Simulation summary

| formula | functional | remark | E_f(Ag_Rh) with respect to solid Ag and Rh [eV] | E_seg (vs. equivalent site 4.5 Å deep, negative when this site is preferred) [eV] |
|---|---|---|---|---|
| Ag_Rh in the first atomic plane of stepped Rh(211) | rev-vdW-DF2 | this method missed its lab check on pure metals | -0.42 | -1.57 |